DFT results

Task: estimate the HSE06 on r2SCAN geometries result for an H atom (neighbours Zn at 1.64 Å (which has 3 O), In at 1.96 Å (5 O); nearest O at 2.74 and 2.74 Å) at interstitial H (charge -1; as H on metal; nearest metals Zn at 1.6 Å, In at 2.0 Å, Ga at 2.9 Å, Ga at 3.1 Å and In at 3.3 Å) in underdense amorphous InGaZnO4 of density 5.24 g/cm³ (remark: such values missed their lab check, which had only other elements; a learned potential made the glass; usually not the lowest form at this charge).
Answer: ²H quadrupole coupling C_Q (eQV_zz/h) 0.065 MHz and electric field gradient asymmetry parameter 0.32

Q: What does LAK on r2SCAN geometries give for an H atom (neighbours Zn at 1.62 Å (which has 4 O), In at 2.07 Å (5 O); nearest O at 2.56 and 2.61 Å) at interstitial H (charge -1; as H on metal; nearest metals Zn at 1.6 Å, In at 2.1 Å, Zn at 2.6 Å, Zn at 3.2 Å and Zn at 3.2 Å) in amorphous In-Zn-O with In:Zn = 1:5 (remark: such values missed their lab check, which had only other elements; a learned potential made the glass; usually not the lowest form at this charge)?
A: The ²H quadrupole coupling C_Q (eQV_zz/h) is 0.050 MHz and the electric field gradient asymmetry parameter is 0.55.

Task: estimate the HSE06 on r2SCAN geometries result for an H atom (of a hydroxyl; nearest O at 0.976 and 2.22 Å; its O has In at 2.13 Å (which has 5 O), Zn at 2.16 Å (4 O), In at 2.22 Å (5 O)) at interstitial H (charge +1; as a hydroxyl; nearest metals In at 2.6 Å, In at 2.7 Å, Zn at 2.9 Å, In at 3.2 Å and In at 3.3 Å) in a-InGaZnO (In:Ga:Zn = 4:2:3) (remark: such values missed their lab check, which had only other elements; a learned potential made the glass).
Answer: ²H quadrupole coupling C_Q (eQV_zz/h) 0.270 MHz and electric field gradient asymmetry parameter 0.04

Task: estimate the r2SCAN result for an H atom (neighbours Zn at 1.76 Å (which has 3 O), In at 1.79 Å (4 O); nearest O at 2.65 and 2.90 Å) at an O vacancy holding one H (charge -1; as H on metal; the missing O was bonded to 2 In and 2 Zn; nearest metals Zn at 1.9 Å, In at 1.9 Å, Zn at 2.3 Å, In at 2.6 Å and Zn at 3.7 Å) in amorphous In-Ga-Zn oxide (In:Ga:Zn = 2:1:3) (remark: such values missed their lab check, which had only other elements; a learned potential made the glass; it may ionize in a larger cell; metals trap two of the electrons, and in HSE06 such forms are almost never as stable as charge +1).
Answer: ²H quadrupole coupling C_Q (eQV_zz/h) 0.064 MHz and electric field gradient asymmetry parameter 0.27